* tetragonal Hf$_{0.75}$Zr$_{0.25}$O$_{2}$:Si (P42/nmc, Si at 3.12% of cations), 0 GPa, Hf$_{23}$Zr$_{8}$SiO$_{64}$ quasirandom supercell, single configuration: GGA-PBEsol (remark: not checked against measurements) smallest pseudocubic lattice constant 5.044 Å, intermediate axis length of the pseudocubic unit cell 5.044 Å, maximum pseudocubic lattice parameter 5.167 Å
* gaseous PbO2, name: lead dioxide: binary-encounter-Bethe (BEB) theory on Hartree-Fock orbitals with an ωB97M-V threshold (remark: this method missed its lab check; too low, as an outer core shell is left out) total electron ionization (EI) cross-section maximum 6.72 Å²
* o-Hf$_{0.5}$Zr$_{0.5}$O$_{2}$(100) on a-SiO$_{2}$, O atom (bonded to 2 Si at 1.69 to 1.70 Å, 1 Hf at 2.52 Å and 1 Zr at 2.79 Å; 2.8 Å from the defect's centre; 0.4 Å into the amorphous SiO2 from the interface) at an O vacancy with added Cl (charge +1; 0.1 Å into the amorphous SiO2 from the interface) in a stack: HSE06 hybrid DFT (remark: one small model of the interface; the alloy is an ordered stand-in) IAO-derived net atomic charge q(O) in the ground state -0.90 e
* Ge(111)-H surface, neutral Pb atom on Ge's site, surface supercell of 1.25 nm²: r²SCAN+rVV10 (remark: this method missed its lab check) E$_{seg}$, L8 → L1 (negative if favorable) 0.17 eV, E$_{seg}$(8→2) (negative = favourable) -0.04 eV, energy of segregation from the 8th to the 3rd atomic layer (negative when favoured) -0.07 eV, E$_{seg}$, L8 → L4 (negative if favorable) -0.02 eV
* 4H-SiC, Be–N defect pair (Be$_{Si}$–N$_{C}$), 4H polytype, charge 0, spin 1/2, on the hexagonal site of C and the hexagonal site of Si, about Cs symmetry, nucleus: Si with 4 C at 1.86 to 1.91 Å, 1.86 Å from the atom with the most spin, mean of 2 alike: HSE06 hybrid DFT (remark: the isotropic part lacks core polarization) ²⁹Si principal hyperfine coupling constant (smallest in magnitude) 23.0 MHz, intermediate-magnitude principal value of the ²⁹Si hyperfine tensor 25.9 MHz, largest-magnitude principal value of the ²⁹Si hyperfine tensor 27.6 MHz
* freestanding rutile-type TiO$_{2}$ (P42/mnm) nanosheet with (110) faces and a thickness of 4 cation layers, 1 × (one O → 2 Cl) per face, 2×1 cell, 38 Å²: HSE06 on r²SCAN+rVV10 geometries (remark: this method missed its lab check; the k-mesh can miss a band edge) average bulk-referenced IP of the two surfaces 8.86 eV
* CH$_{3}$OH* → CH$_{2}$OH* + H* on acac-precovered Rh(111) (1.9 acac/nm²), 1.57 nm² cell, acac: acetylacetonate: r²SCAN+rVV10//rev-vdW-DF2 (remark: the same calculation in rev-vdW-DF2 missed its lab check on clean surfaces' barriers; the barrier may be too high, as the path starts above the reactants' lowest state; the slab's lower magnetic state isn't used) activation barrier relative to the adsorbed reactant 0.84 eV, E$_{a}$,rev (from separately adsorbed products) 0.72 eV
* BaSnO$_{3}$ [Pm$\bar{3}$m, #221], cubic perovskite structure, stretched along [111] with the remaining stresses relaxed to zero: HSE06 on r²SCAN geometries (remark: the same calculation in r2SCAN missed its lab check; in r2SCAN an instability sets in before the peak) ideal tensile strength (ITS) estimate at the critical strain from r2SCAN 43.0 GPa
* bixbyite In$_{2}$O$_{3}$ [Ia$\bar{3}$, #206], Ag incorporated on the In sublattice (Ag$_{In}$), 6-coordinate In site, mean In–O bond length 2.19 Å, spin-only moments 1 μB (charge +1) and 0 μB (charge 0), charge +1 in a higher-lying local minimum: HISS (remark: the host also self-traps holes; from an extrapolated curve; such barriers missed their lab check, and real ones can be far lower) classical hole-capture energy barrier from the crossing of the configuration-coordinate curves, initial charge 0 0.01 eV
* a-In–Ga–Zn–O with cation ratio In:Ga:Zn = 4:2:3, O atom (bonded to 2 In, 1 Ga and 1 Zn; 2.54 Å from the defect) at an O vacancy with one H 3.7 Å away (charge -1; as H on metal; the missing O was bonded to 1 In, 1 Ga and 2 Zn; the metals nearest to the vacant site are Zn at 1.6 Å, In at 2.0 Å, In at 2.2 Å, Zn at 2.3 Å and Ga at 3.0 Å): r2SCAN meta-GGA (remark: not checked against measurements; a learned potential made the glass; it may ionize in a larger cell; metals trap two of the electrons, and in HSE06 such forms are almost never as stable as charge +1; without the cell's charged background, about 0.2 eV higher per unit of positive charge; with the core hole its sign may differ) initial-state O 1s core-level binding energy shift relative to the O average in the defect-free film 0.23 eV, initial-state ΔBE(O 1s) vs. the same atom without the defect 0.32 eV
* beta-Ga2O3 [C2/m], Be on Ga's site next to Li on Ga's site, charge -2, spin 1/2, on the Ga site with 4 O at a mean 1.84 Å and the Ga site with 6 O at a mean 2.00 Å, about C1 symmetry, nucleus: Ga with 4 O at 1.82 to 1.86 Å, 3.57 Å from the atom with the most spin: HSE06 hybrid DFT (remark: the isotropic part lacks core polarization) isotropic hyperfine parameter a(⁶⁹Ga) -7.71 MHz, b(⁶⁹Ga) (axial hf term, A∥ = a + 2b) 0.38 MHz
* surface reaction HCOOH(ads) → CHOH(ads) + O(ads) on Ir(111) precovered with 1.2 ethylcyclopentadienyl groups per nm², A = 1.61 nm²: optB88-vdW//rev-vdW-DF2 (remark: not checked against measurements) ΔE$_{r}$ (each adsorbed species calculated separately) 0.21 eV